Relaxed structures from a DFT study of interstitial Zn at the As core of the Lomer edge dislocation in GaAs (F-43m)

They can include metastable forms and reference structures, such as a clean host or a free molecule. Learned potentials proposed many of the starting structures, and made any amorphous part.

The defect in the dipole's cell (As280Ga280Zn), relaxed in r2SCAN:
561
Lattice="19.9079 -20.1493 -2.0116 19.9108 20.1493 1.9971 0 0 16.0337" pbc="T T T"
Ga 19.97 -17.997 -0.004
As 22.058 -16.561 -0.008
As 18.104 -16.49 -0.005
Ga 24.431 -12.285 -0.009
Ga 20.442 -12.246 -0.008
Ga 16.544 -12.143 -0.006
Ga 12.629 -11.982 -0.006
As 26.508 -10.887 -0.009
As 18.53 -10.756 -0.007
As 22.453 -10.812 -0.009
As 10.614 -10.677 -0.006
As 14.636 -10.681 -0.007
Ga 8.633 -6.678 -0.004
Ga 12.595 -6.677 -0.006
Ga 16.492 -6.568 -0.007
Ga 20.358 -6.48 -0.009
Ga 24.364 -6.476 -0.011
Ga 28.448 -6.408 -0.031
Ga 32.571 -6.381 -0.011
As 10.614 -5.364 -0.005
As 6.728 -5.226 -0.004
As 14.5 -5.227 -0.006
As 18.347 -5.04 -0.008
As 22.305 -5.031 -0.008
As 26.335 -4.984 -0.009
As 34.7 -4.978 -0.011
As 30.492 -4.901 -0.019
Ga 9.401 -1.24 -0.005
Ga 11.833 -1.241 -0.005
Ga 5.567 -0.823 -0.002
Ga 15.669 -0.823 -0.007
Ga 1.57 -0.741 -0.002
Ga 19.674 -0.742 -0.009
Ga 23.695 -0.698 -0.011
Ga 37.391 -0.7 -0.016
Ga 27.727 -0.609 -0.015
Ga 33.49 -0.55 -0.001
Ga 30.752 -1.596 0.275
As 19.575 -19.398 1.998
Ga 18.305 -15.082 2.003
Ga 22.264 -15.139 1.997
As 20.338 -13.666 1.998
As 24.35 -13.737 1.996
As 16.477 -13.52 1.998
Ga 18.526 -9.363 1.997
Ga 22.451 -9.368 1.996
Ga 26.497 -9.396 1.996
Ga 30.518 -9.4 1.993
Ga 10.614 -9.335 1.999
Ga 14.623 -9.336 1.998
As 8.605 -8.019 2
As 12.621 -8.019 1.998
As 16.574 -7.936 1.998
As 20.465 -7.902 1.996
As 24.457 -7.933 1.996
As 28.501 -7.878 2.001
Ga 10.615 -4.032 2
Ga 6.85 -3.866 2
Ga 14.382 -3.867 1.999
Ga 18.144 -3.628 1.996
Ga 22.092 -3.602 1.996
Ga 26.132 -3.528 1.996
Ga 34.894 -3.501 1.978
As 8.793 -2.513 1.999
As 12.438 -2.515 2
As 5.131 -2.213 2.002
As 16.1 -2.214 1.997
As 20.025 -2.147 1.997
As 24.004 -2.115 1.996
As 37.047 -2.109 1.988
As 28.092 -2.011 2.007
As 32.969 -1.955 1.975
Ga 8.19 1.91 2.002
Ga 13.046 1.91 1.998
Ga 4.067 2.1 2.004
Ga 17.172 2.099 1.997
Ga 21.18 2.148 1.997
Ga 25.11 2.219 2.004
Ga 35.965 2.246 2.017
Ga 28.791 2.678 2.005
Ga 32.263 2.675 2
As 10.617 3.109 2.001
As 6.249 3.469 2.002
As 14.987 3.468 1.999
As 19.089 3.586 1.997
As 23.054 3.644 1.997
As 26.767 3.93 1.995
As 34.284 3.933 1.992
As 30.528 4.271 1.991
Ga 8.6 7.719 2.001
Ga 12.632 7.72 2
Ga 16.708 7.866 1.998
Ga 20.699 7.901 1.996
Ga 24.595 8.006 1.994
Ga 28.51 8.167 1.993
As 10.615 9.243 2.001
As 14.629 9.266 1.999
As 18.686 9.337 1.997
As 22.609 9.394 1.994
As 26.503 9.467 1.993
Ga 24.646 13.582 1.994
Ga 16.765 13.678 1.997
Ga 20.777 13.671 1.995
As 18.83 15.121 1.997
As 22.791 15.11 1.996
Zn 30.083 -3.638 2.052
Ga 19.961 -17.999 4.003
As 22.052 -16.564 4
As 18.09 -16.5 4.005
Ga 24.431 -12.285 4
Ga 20.442 -12.245 4.002
Ga 16.543 -12.143 4.003
Ga 12.628 -11.981 4.003
As 26.508 -10.887 4
As 18.53 -10.756 4.002
As 22.453 -10.811 4
As 10.613 -10.676 4.003
As 14.635 -10.681 4.002
Ga 8.633 -6.678 4.005
Ga 12.595 -6.677 4.003
Ga 16.492 -6.568 4.002
Ga 20.359 -6.479 4.001
Ga 24.369 -6.473 4.001
Ga 28.464 -6.407 4.036
Ga 32.566 -6.379 4.001
As 10.613 -5.364 4.004
As 6.728 -5.226 4.004
As 14.5 -5.227 4.003
As 18.347 -5.04 4.001
As 22.307 -5.031 4
As 26.345 -4.986 3.999
As 34.69 -4.967 3.982
As 30.497 -4.912 4.048
Ga 9.4 -1.24 4.004
Ga 11.832 -1.241 4.004
Ga 5.562 -0.823 4.007
Ga 15.67 -0.823 4.002
Ga 1.558 -0.74 4.008
Ga 19.678 -0.742 4.002
Ga 23.706 -0.696 4.005
Ga 37.351 -0.691 3.996
Ga 27.77 -0.613 4.012
Ga 33.305 -0.588 3.979
As 7.755 0.53 4.006
As 13.477 0.53 4.003
As 3.689 0.697 4.008
As 17.545 0.696 4.001
As 21.57 0.747 4.001
As 25.594 0.829 4.007
As 35.478 0.848 4.006
As 29.283 1.325 3.996
As 31.777 1.335 3.998
Ga 10.617 4.635 4.005
Ga 6.407 4.911 4.007
Ga 14.828 4.911 4.003
Ga 18.879 5.009 4.002
Ga 22.843 5.058 4.003
Ga 26.677 5.304 4
Ga 34.373 5.305 3.998
Ga 30.526 5.573 3.997
As 8.583 6.215 4.006
As 12.65 6.215 4.004
As 16.791 6.413 4.003
As 20.807 6.479 4.001
As 24.663 6.629 3.999
As 28.516 6.832 3.997
As 32.535 6.834 3.996
Ga 14.639 10.758 4.003
Ga 18.686 10.783 4.002
Ga 22.612 10.787 3.999
Ga 26.515 10.813 3.998
As 16.677 12.221 4.003
As 20.672 12.248 4
As 24.564 12.214 3.998
As 12.625 12.273 4.007
Ga 22.998 16.522 4
Ga 19.048 16.553 4.001
As 21.119 18.005 3.999
As 19.559 -19.403 6.003
Ga 18.299 -15.087 6.007
Ga 22.261 -15.141 6.004
As 20.334 -13.669 6.005
As 24.348 -13.738 6.003
As 16.475 -13.521 6.006
Ga 18.526 -9.363 6.006
Ga 22.451 -9.367 6.004
Ga 26.489 -9.409 6.012
Ga 10.613 -9.334 6.008
Ga 14.623 -9.335 6.006
As 8.605 -8.019 6.009
As 12.621 -8.019 6.007
As 16.574 -7.936 6.006
As 20.465 -7.902 6.005
As 24.458 -7.933 6.005
As 28.493 -7.903 6.023
Ga 10.615 -4.031 6.008
Ga 6.846 -3.866 6.009
Ga 14.384 -3.866 6.007
Ga 18.154 -3.627 6.005
Ga 22.121 -3.598 6.003
Ga 26.209 -3.525 5.998
Ga 34.829 -3.516 5.989
Ga 30.517 -3.378 5.996
As 8.791 -2.513 6.008
As 12.439 -2.515 6.008
As 5.124 -2.215 6.01
As 16.106 -2.215 6.005
As 20.041 -2.149 6.005
As 24.048 -2.119 6.003
As 36.998 -2.116 5.994
As 28.21 -2.028 6
As 32.835 -2.015 5.973
Ga 8.187 1.91 6.01
Ga 13.046 1.91 6.007
Ga 4.062 2.099 6.013
Ga 17.173 2.099 6.006
Ga 21.182 2.148 6.006
Ga 25.114 2.213 6.01
Ga 35.947 2.224 6.008
Ga 28.793 2.673 5.997
Ga 32.26 2.677 5.998
As 10.617 3.108 6.009
As 6.245 3.468 6.01
As 14.988 3.468 6.007
As 19.09 3.585 6.006
As 23.057 3.642 6.007
As 26.769 3.927 6.001
As 34.283 3.93 6.001
As 30.524 4.272 6
Ga 8.6 7.719 6.011
Ga 12.632 7.721 6.008
Ga 16.707 7.867 6.006
Ga 20.698 7.902 6.005
Ga 24.595 8.006 6.003
Ga 28.51 8.167 6.001
As 10.615 9.244 6.01
As 14.629 9.267 6.008
As 18.686 9.338 6.006
As 22.609 9.394 6.003
As 26.503 9.467 6.002
Ga 24.646 13.582 6.003
Ga 16.758 13.687 6.004
Ga 20.776 13.672 6.005
As 18.828 15.122 6.003
As 22.79 15.11 6.004
Ga 19.955 -18.002 8.006
As 22.048 -16.566 8.006
As 18.08 -16.508 8.006
Ga 24.428 -12.289 8.01
Ga 20.443 -12.245 8.007
Ga 16.542 -12.142 8.009
Ga 12.627 -11.981 8.01
As 26.505 -10.895 8.012
As 18.529 -10.756 8.01
As 22.454 -10.812 8.007
As 10.613 -10.676 8.012
As 14.634 -10.681 8.01
Ga 8.632 -6.677 8.013
Ga 12.595 -6.677 8.011
Ga 16.494 -6.567 8.01
Ga 20.363 -6.478 8.008
Ga 24.374 -6.471 8.006
Ga 28.466 -6.38 8.009
Ga 32.583 -6.377 8.004
As 10.614 -5.363 8.012
As 6.727 -5.226 8.013
As 14.501 -5.227 8.011
As 18.351 -5.039 8.009
As 22.313 -5.029 8.008
As 26.351 -4.978 8.005
As 34.694 -4.971 7.998
As 30.525 -4.851 8.012
Ga 9.398 -1.24 8.012
Ga 11.832 -1.24 8.012
Ga 5.556 -0.823 8.014
Ga 15.674 -0.823 8.01
Ga 1.545 -0.742 8.014
Ga 19.685 -0.743 8.009
Ga 23.72 -0.699 8.007
Ga 37.327 -0.697 7.999
Ga 27.811 -0.625 8.002
Ga 33.235 -0.628 7.989
As 7.752 0.529 8.014
As 13.479 0.529 8.011
As 3.681 0.695 8.015
As 17.549 0.694 8.009
As 21.579 0.745 8.008
As 25.614 0.817 8.007
As 35.435 0.821 7.998
As 29.281 1.337 8.003
As 31.77 1.337 8.001
Ga 10.617 4.634 8.013
Ga 6.405 4.91 8.015
Ga 14.828 4.911 8.011
Ga 18.879 5.009 8.009
Ga 22.844 5.057 8.009
Ga 26.679 5.301 8.005
Ga 34.371 5.304 8.003
Ga 30.524 5.572 8.004
As 8.582 6.213 8.014
As 12.65 6.214 8.012
As 16.792 6.413 8.01
As 20.808 6.479 8.009
As 24.664 6.627 8.006
As 28.515 6.833 8.006
As 32.533 6.834 8.004
Ga 10.617 10.745 8.017
Ga 14.641 10.755 8.015
Ga 18.685 10.785 8.009
Ga 22.611 10.788 8.008
Ga 26.515 10.813 8.007
As 16.677 12.223 8.008
As 20.672 12.249 8.009
As 24.564 12.214 8.007
As 12.634 12.27 8.015
Ga 22.986 16.523 8.008
Ga 19.017 16.554 8.007
As 21.099 18.002 8.007
As 19.565 -19.402 10.011
Ga 18.303 -15.083 10.002
Ga 22.261 -15.143 10.01
As 20.337 -13.667 10.008
As 24.346 -13.742 10.011
As 16.476 -13.521 10.012
Ga 18.527 -9.362 10.013
Ga 22.452 -9.368 10.011
Ga 26.495 -9.399 10.01
Ga 10.614 -9.334 10.016
Ga 14.623 -9.335 10.014
As 8.605 -8.019 10.017
As 12.621 -8.019 10.015
As 16.575 -7.936 10.014
As 20.467 -7.902 10.012
As 24.46 -7.932 10.01
As 28.507 -7.881 10.009
Ga 10.615 -4.031 10.016
Ga 6.846 -3.865 10.017
Ga 14.385 -3.866 10.015
Ga 18.156 -3.627 10.013
Ga 22.124 -3.598 10.012
Ga 26.215 -3.524 10.009
Ga 34.832 -3.52 10.005
Ga 30.526 -3.359 10.007
As 8.791 -2.513 10.016
As 12.439 -2.515 10.016
As 5.123 -2.215 10.018
As 16.107 -2.215 10.014
As 20.043 -2.149 10.013
As 24.052 -2.119 10.011
As 36.995 -2.116 10.005
As 28.216 -2.025 10.009
As 32.833 -2.02 10.008
Ga 8.185 1.909 10.018
Ga 13.047 1.909 10.015
Ga 4.058 2.098 10.019
Ga 17.174 2.098 10.013
Ga 21.185 2.147 10.011
Ga 25.12 2.208 10.008
Ga 35.932 2.21 9.998
Ga 28.791 2.674 10.007
Ga 32.259 2.676 10.004
As 10.616 3.106 10.016
As 6.243 3.467 10.018
As 14.989 3.467 10.015
As 19.092 3.584 10.013
As 23.061 3.639 10.011
As 26.768 3.928 10.009
As 34.281 3.929 10.006
As 30.524 4.271 10.008
Ga 8.601 7.716 10.019
Ga 12.634 7.717 10.018
Ga 16.709 7.865 10.015
Ga 20.698 7.902 10.012
Ga 24.596 8.006 10.01
Ga 28.51 8.167 10.01
As 10.617 9.24 10.019
As 14.631 9.263 10.017
As 18.686 9.339 10.013
As 22.609 9.394 10.011
As 26.503 9.467 10.011
Ga 24.645 13.583 10.011
Ga 16.764 13.683 10.012
Ga 20.775 13.673 10.013
As 18.825 15.123 10.012
As 22.788 15.11 10.012
Ga 19.968 -17.999 12.011
As 22.056 -16.563 12.015
As 18.104 -16.49 12.007
Ga 24.429 -12.288 12.013
Ga 20.441 -12.247 12.014
Ga 16.543 -12.143 12.016
Ga 12.629 -11.982 12.019
As 26.506 -10.893 12.011
As 18.53 -10.757 12.017
As 22.453 -10.813 12.014
As 10.614 -10.677 12.02
As 14.635 -10.682 12.018
Ga 8.633 -6.677 12.021
Ga 12.596 -6.677 12.019
Ga 16.494 -6.567 12.018
Ga 20.362 -6.479 12.016
Ga 24.369 -6.475 12.014
Ga 28.457 -6.389 12.012
Ga 32.59 -6.385 12.015
As 10.614 -5.363 12.02
As 6.728 -5.226 12.021
As 14.501 -5.227 12.019
As 18.35 -5.039 12.017
As 22.311 -5.03 12.016
As 26.346 -4.981 12.012
As 34.699 -4.973 12.013
As 30.524 -4.869 11.993
Ga 9.399 -1.24 12.02
Ga 11.832 -1.24 12.02
Ga 5.558 -0.823 12.022
Ga 15.673 -0.823 12.018
Ga 1.55 -0.742 12.022
Ga 19.683 -0.743 12.016
Ga 23.715 -0.699 12.013
Ga 37.337 -0.696 12.007
Ga 27.796 -0.62 12.006
Ga 33.252 -0.615 12.013
As 7.753 0.529 12.022
As 13.478 0.529 12.019
As 3.684 0.695 12.024
As 17.548 0.695 12.017
As 21.576 0.746 12.015
As 25.607 0.822 12.013
As 35.449 0.828 12.004
As 29.28 1.333 12.011
As 31.77 1.337 12.009
Ga 10.617 4.632 12.021
Ga 6.405 4.909 12.022
Ga 14.829 4.909 12.019
Ga 18.88 5.008 12.017
Ga 22.843 5.057 12.013
Ga 26.677 5.303 12.012
Ga 34.371 5.305 12.008
Ga 30.525 5.57 12.012
As 8.583 6.211 12.022
As 12.651 6.212 12.021
As 16.792 6.411 12.019
As 20.807 6.479 12.015
As 24.663 6.628 12.014
As 28.516 6.831 12.014
As 32.533 6.834 12.012
Ga 10.618 10.746 12.022
Ga 14.643 10.755 12.019
Ga 18.687 10.783 12.018
Ga 22.612 10.787 12.015
Ga 26.515 10.813 12.015
As 16.678 12.222 12.017
As 20.672 12.249 12.016
As 24.564 12.214 12.015
As 12.632 12.273 12.02
Ga 22.984 16.523 12.016
Ga 19.015 16.554 12.017
As 21.097 18.002 12.016
As 19.593 -19.394 14.02
Ga 18.303 -15.082 14.019
Ga 22.264 -15.14 14.02
As 20.338 -13.667 14.02
As 24.35 -13.737 14.02
As 16.477 -13.519 14.022
Ga 18.526 -9.364 14.021
Ga 22.449 -9.369 14.019
Ga 26.488 -9.408 14.014
Ga 10.614 -9.335 14.024
Ga 14.623 -9.336 14.022
As 8.605 -8.019 14.025
As 12.621 -8.019 14.023
As 16.574 -7.936 14.022
As 20.465 -7.903 14.02
As 24.456 -7.935 14.018
As 28.494 -7.898 14.007
Ga 10.615 -4.032 14.025
Ga 6.848 -3.866 14.025
Ga 14.384 -3.867 14.024
Ga 18.151 -3.628 14.021
Ga 22.112 -3.6 14.021
Ga 26.181 -3.533 14.019
Ga 34.862 -3.525 14.023
Ga 30.467 -3.415 14.01
As 8.792 -2.513 14.024
As 12.439 -2.515 14.025
As 5.127 -2.214 14.027
As 16.104 -2.214 14.022
As 20.036 -2.148 14.021
As 24.035 -2.116 14.02
As 37.017 -2.112 14.016
As 28.172 -2.027 14.01
As 32.884 -2 14.036
Ga 8.189 1.91 14.026
Ga 13.046 1.909 14.023
Ga 4.065 2.099 14.026
Ga 17.172 2.099 14.021
Ga 21.181 2.148 14.018
Ga 25.109 2.218 14.009
Ga 35.966 2.246 13.976
Ga 28.789 2.678 14.008
Ga 32.264 2.674 14.01
As 10.617 3.107 14.025
As 6.247 3.468 14.026
As 14.988 3.467 14.023
As 19.09 3.585 14.021
As 23.054 3.644 14.018
As 26.765 3.93 14.017
As 34.285 3.932 14.013
As 30.528 4.269 14.02
Ga 8.6 7.716 14.025
Ga 12.634 7.717 14.024
Ga 16.709 7.865 14.022
Ga 20.699 7.901 14.02
Ga 24.596 8.005 14.018
Ga 28.51 8.167 14.018
As 10.617 9.241 14.025
As 14.63 9.264 14.023
As 18.687 9.337 14.021
As 22.61 9.393 14.019
As 26.503 9.467 14.019
Ga 24.646 13.583 14.019
Ga 16.768 13.68 14.023
Ga 20.777 13.672 14.021
As 18.828 15.122 14.021
As 22.789 15.11 14.02
As 7.758 0.531 16.031
As 13.477 0.53 16.028
As 3.696 0.698 16.032
As 17.544 0.696 16.026
As 21.566 0.749 16.024
As 25.574 0.841 16.021
As 35.562 0.894 16.006
As 29.267 1.344 16.024
As 31.794 1.331 16.023
Ga 10.617 4.634 16.029
Ga 6.407 4.91 16.031
Ga 14.828 4.91 16.028
Ga 18.879 5.009 16.026
Ga 22.844 5.058 16.025
Ga 26.678 5.302 16.023
Ga 34.375 5.304 16.02
Ga 30.525 5.573 16.022
As 8.583 6.214 16.03
As 12.65 6.214 16.029
As 16.791 6.413 16.027
As 20.807 6.479 16.025
As 24.664 6.628 16.023
As 28.515 6.832 16.022
As 32.535 6.832 16.02
Ga 10.616 10.744 16.029
Ga 14.642 10.754 16.027
Ga 18.688 10.782 16.026
Ga 22.612 10.787 16.023
Ga 26.515 10.813 16.023
As 16.68 12.219 16.026
As 20.672 12.248 16.024
As 24.565 12.214 16.023
As 12.632 12.27 16.03
Ga 22.991 16.522 16.025
Ga 19.029 16.551 16.027
As 21.106 18.003 16.026
